Calculated properties

DFT-r2SCAN run on ordered Mg0.5Cd0.5Se (P3m1, trigonal), selenium-site antimony (next to 3 Cd and 1 Mg), 1 in 18 finished: net spin moment of the cell = 1 μB, largest spin moment on one atom = 0.229 μB
PET-MAD-S 1.6 (machine-learned potential) run on ordered Ga0.6Al0.4As (R3m, rhombohedral), arsenic-site phosphorus (site 1 of 5), 1 in 20 finished: substitution energy = -0.11 eV
MACE-MPA-0 (machine-learned potential) run on CdZnO2 (P4/mmm) finished: volume = 12.1 Å³/atom
SCAN run on HgTe (F-43m), (110) surface, 4.7 Å film finished: ionization energy = 5.16 eV; vs lab value: HgTe (F-43m): ionisation energy = 5.5 eV (photoelectric threshold)
DFT-PBE run on Sn2SiGe3 (P3m1), In substituting for Sn (next to 4 Sn), 1 in 12 (remark: doubtful) finished: net spin moment of the cell = 0.365 μB, largest spin moment on one atom = 0.022 μB
DFT-PBE run on Ca2Zn2S3Se (P3m1), (11-20) surface, 6.3 Å film finished: surface energy = 0.34 J/m2
DFT (LDA) run on Mg6SiSn2 (Immm, orthorhombic) finished: calculated band gap = 0.00 eV
DFT-PBE run on Pd2BaAs2 (P4/mmm, tetragonal), neutral palladium monovacancy, 30-atom cell (remark: doubtful) finished: density of states within about 0.4 eV of the Fermi level = 0.392 states/eV per atom
AM05+U run on SnMnSr2O6 (P-3m1, trigonal) finished: hole mass (harmonic mean over directions) = 1.787 m_e, largest spin moment on one atom = 3.121 μB
HSE06@PBE run on SnO2 (P3121, trigonal) finished: calculated band gap = 3.35 eV; vs lab value: SnO2 (tetragonal, P42/mnm): band gap = 3.6 eV
r²SCAN+rVV10 run on K2SbNbO6 (Pmm2), neutral O vacancy (site 5 of 5), 40-atom cell, from the pure elements (remark: doubtful: it includes the strain energy of another functional's geometry) finished: defect formation energy = 3.81 eV
DFT-PBE run on Heusler AlFe2Mn, neutral iron-on-manganese antisite defect, 32-atom cell finished: density of states within about 0.4 eV of the Fermi level = 0.887 states/eV per atom, spin polarisation near the Fermi level = 69.07 %, net spin moment of the cell = 17.13 μB, largest spin moment on one atom = 2.356 μB
DFT-PBE run on A15 IrTi3 (Pm-3n, cubic), iridium-site platinum, 1 in 8 finished: lattice constant a = 5.015 Å, mean distance from the doped site to its 12 nearest neighbours = 2.819 Å, change in volume per atom = 0.213 %
PET-OMat-S (machine-learned potential) run on PtCu5 (Cmmm), neutral Cu vacancy (site 2 of 3), 36-atom cell, Pt-rich finished: defect formation energy = 1.12 eV
revPBE+D3(BJ) run on ordered GaSe0.5S0.5 (Pmn21, orthorhombic), (100) slab, 7.5 Å film finished: electron affinity = 4.24 eV
WC run on SnSi2Ge3C6 (Cm) (remark: doubtful: it includes the strain energy of another functional's geometry) finished: energy of mixing from SnSi5C6 and SnGe5C6 in the Cm structure = 7.983 meV/atom
DFT-r2SCAN run on ordered Zn0.5Cd0.5Se (P3m1, trigonal), zinc-site aluminum (site 1 of 2), 1 in 8 (remark: doubtful) finished: substitution energy = 0.88 eV
DFT-PBE run on InAlPAs (P3m1), neutral Al-on-In antisite, 36-atom cell, from the pure elements (remark: doubtful: it includes the strain energy of another functional's geometry) finished: defect formation energy = -1.03 eV
DFT-PBE run on beta-Mn2V2O7 (C2/m), neutral O vacancy (2-fold site), 33-atom cell (remark: not the ground state) finished: mean outward shift of the defect site's first shell of neighbours = 0.444 Å, largest shift of a host atom = 0.448 Å
DFT-PBE run on CoSi, (110) film, about 10 Å thick finished: density of states within about 0.2 eV of the Fermi level = 0.641 states/eV per atom, spin polarisation near the Fermi level = 0.02 %, largest spin moment on one atom = 0.602 μB
DFT-PBEsol run on ordered Ta0.5Nb0.5P (Imm2, orthorhombic), (100) slab, 8.3 Å film finished: work function = 4.70 eV
DFT-r2SCAN run on GeSi5N8 (I-4), O substituting for N (next to 1 Ge and 2 Si), 1 in 16 finished: calculated widest gap near the Fermi level = 1.563 eV, calculated gap between filled and empty levels = 0.729 eV
r²SCAN+rVV10 run on InGaSb2 (P1), neutral Sb vacancy (next to 2 Ga and 2 In), 36-atom cell, from the pure elements (remark: doubtful: it includes the strain energy of another functional's geometry) finished: defect formation energy = 2.75 eV
DFT-PBE run on AgLiF2 (Pmn21, orthorhombic), (100) slab, 6.3 Å film finished: electron affinity = 4.52 eV
PW91 run on Ga2PAs (Pmc21), (110) surface, 6.9 Å film finished: ionization energy = 5.21 eV
DFT-PBEsol run on TiCoCuO4 (Imma, orthorhombic), neutral titanium monovacancy, 28-atom cell, from the pure elements finished: defect formation energy = 8.10 eV
DFT (LDA) run on ordered SnSSe0.5Te0.5 (P3m1, trigonal), neutral selenium-on-sulfur antisite defect (site 1 of 4), 36-atom cell finished: density of states within about 0.4 eV of the Fermi level = 0.269 states/eV per atom
WC run on hexagonal close-packed Ru, (0001) slab, 4.3 Å film (remark: doubtful: it includes the strain energy of another functional's geometry) finished: surface energy = 2.88 J/m2
DFT-PBE run on ordered Hf0.125Zr0.875N (C2/m, monoclinic), zirconium-site bismuth (site 2 of 4), 1 in 14 finished: density of states within about 0.4 eV of the Fermi level = 0.346 states/eV per atom
HSE06@PBE run on AlN, (11-20)-oriented film, about 11 Å thick, with In for the outermost Al finished: ionization energy = 5.88 eV
DFT-PBE run on NbC (F-43m, cubic), neutral carbon monovacancy, 32-atom cell finished: density of states within about 0.4 eV of the Fermi level = 0.545 states/eV per atom
revPBE run on MoW2S5Se, neutral sulfur monovacancy (site 3 of 5) in a sheet, 27-atom cell (remark: doubtful) finished: ionization energy = 5.47 eV